Computed values

* monoclinic ordered In0.75Al0.25N (Pm), -2% uniaxial strain along [100]: r²SCAN longest In–X distance (X = first-shell neighbor) 2.227 Å, mean transverse strain ε_trans 0.542 %
* KInHf2Se6 (Amm2), at 4 GPa: PBEsol (remark: doubtful: the cell's symmetry or starting geometry may have kept it from a lower structure) longest In–X distance (X = first-shell neighbor) 2.813 Å, volumetric change -7.154 %
* monoclinic ordered Sc0.5In0.5N (Cm), -2.4% uniaxial strain along [100]: PBEsol longest In–X distance (X = first-shell neighbor) 2.353 Å, mean transverse strain ε_trans 0.750 %
* monoclinic In3P2As (Cc), -1% uniaxial strain along [001]: PBEsol longest In–X distance (X = first-shell neighbor) 2.625 Å, mean transverse strain ε_trans 0.289 %
* In3GaP2As2 (Cm), +1% uniaxial strain along [010]: r²SCAN longest In–X distance (X = first-shell neighbor) 2.644 Å, mean transverse strain ε_trans -0.262 %
* monoclinic Al2InSc3N6 (Cm), +0.75% biaxial strain in the (001) plane: PBEsol longest In–X distance (X = first-shell neighbor) 2.312 Å, out-of-plane strain ε⊥ for the (001) orientation -0.315 %
* orthorhombic InSc5N6 (Cmmm), +2% biaxial strain in the (100) plane: r²SCAN longest In–X distance (X = first-shell neighbor) 2.393 Å, out-of-plane strain ε⊥ for the (100) orientation -1.190 %
* orthorhombic ordered In0.5Ga0.5P (Pmn21), -2.25% biaxial strain in the (001) plane: PBE longest In–X distance (X = first-shell neighbor) 2.560 Å, out-of-plane strain ε⊥ for the (001) orientation 2.103 %
* orthorhombic GaIn2P2As (Imm2), +0.75% biaxial strain in the (001) plane: PBE longest In–X distance (X = first-shell neighbor) 2.645 Å, out-of-plane strain ε⊥ for the (001) orientation -0.735 %
* monoclinic ordered InP0.5As0.5 (Pm), +0.5% biaxial strain in the (001) plane: PBEsol longest In–X distance (X = first-shell neighbor) 2.637 Å, out-of-plane strain ε⊥ for the (001) orientation -0.288 %
* Zr4Co2In5 (P2/m), -1.5% biaxial strain in the (001) plane: PBEsol longest In–X distance (X = first-shell neighbor) 3.355 Å, out-of-plane strain ε⊥ for the (001) orientation 1.171 %
* triclinic InAl5As3P3 (P1), +2.4% uniaxial strain along [100]: PBEsol longest In–X distance (X = first-shell neighbor) 2.622 Å, mean transverse strain ε_trans -0.618 %
* orthorhombic InCd (Pmmn), -1.5% biaxial strain in the (001) plane: PBEsol longest In–X distance (X = first-shell neighbor) 3.449 Å, out-of-plane strain ε⊥ for the (001) orientation 2.531 %
* monoclinic AlIn7P7As (Pm), +1.5% biaxial strain in the (001) plane: r²SCAN longest In–X distance (X = first-shell neighbor) 2.642 Å, out-of-plane strain ε⊥ for the (001) orientation -0.828 %
* monoclinic In2Ge2O7, +0.8% uniaxial strain along [100]: PBE longest In–X distance (X = first-shell neighbor) 2.267 Å, mean transverse strain ε_trans -0.290 %
* PdAu2In3 (Cmmm): r²SCAN longest In–X distance (X = first-shell neighbor) 3.261 Å
* monoclinic In3Cu2 (C2/m), at 7.5 GPa: r²SCAN longest In–X distance (X = first-shell neighbor) 2.698 Å, volumetric change -8.711 %
* monoclinic InTlMg10 (C2), -2.4% biaxial strain in the (001) plane: r²SCAN longest In–X distance (X = first-shell neighbor) 3.228 Å, out-of-plane strain ε⊥ for the (001) orientation 2.308 %
* monoclinic ordered In0.8Al0.2As (Cm), -1.5% uniaxial strain along [010]: PBEsol longest In–X distance (X = first-shell neighbor) 2.644 Å, mean transverse strain ε_trans 0.436 %
* In2GaSe2S (Cm), +1.6% biaxial strain in the (100) plane: PBE+D3(BJ) longest In–X distance (X = first-shell neighbor) 2.772 Å, out-of-plane strain ε⊥ for the (100) orientation -1.006 %
* monoclinic Al4GaInN6 (Cm), -0.8% biaxial strain in the (100) plane: PBEsol longest In–X distance (X = first-shell neighbor) 2.118 Å, out-of-plane strain ε⊥ for the (100) orientation 0.634 %
* In6Se7 (P21/m), +0.8% biaxial strain in the (001) plane: r²SCAN longest In–X distance (X = first-shell neighbor) 3.229 Å, out-of-plane strain ε⊥ for the (001) orientation -0.801 %
* triclinic Ga9In2YN12 (P1), -1.5% biaxial strain in the (010) plane: PBE longest In–X distance (X = first-shell neighbor) 2.183 Å, out-of-plane strain ε⊥ for the (010) orientation 1.143 %
* monoclinic GaIn2AlN2As2 (P2), +1.6% uniaxial strain along [010]: PBE longest In–X distance (X = first-shell neighbor) 2.568 Å, mean transverse strain ε_trans -0.600 %